First-principles data

Formula	Case	Theory	Remark	Atoms-in-molecules (AIM) charge of the reacting W atom at the transition state [e]	Atoms-in-molecules (AIM) charge of the reacting O atom at the transition state [e]	Atoms-in-molecules (AIM) charge of the reacting Hf atom at the transition state [e]	Atoms-in-molecules (AIM) charge of the reacting Cl atom at the transition state [e]
clean tungsten (110) surface	reaction [C2H3O2]* + HfCl4 → Cl* + [C2H3O2]HfCl3* at a full inhibitor layer of acetic acid (bound by AcOH → C2H3O2* + ½ H2; 7.4 per nm²), 1.48 nm² cell	r2SCAN+rVV10	an unconfirmed saddle	0.36	-1.25	2.49	-0.66